DFT results

According to RPBE, Zn substituting for Cu at the Σ5 (310)[001] symmetric tilt grain boundary in θ-CuAl2 (1.1 solute atoms per nm²) (remark: not checked against measurements; may include another fault beside the boundary; the solute's site lies off the boundary plane) has an E_seg at the most stable site vs. the same site type in bulk CuAl2 (negative if bound) of -0.01 eV.